Calculated properties

1. gaseous W(C6H6)(CO)3⁻, anion of: (benzene)tricarbonyltungsten: ωB97M-V//ωB97X-D3(BJ) ground-state spin multiplicity (2S + 1) 2
2. gaseous TaOF⁻, anion of: fluorooxotantalum: ωB97M-V//ωB97X-D3(BJ) ground-state spin multiplicity (2S + 1) 2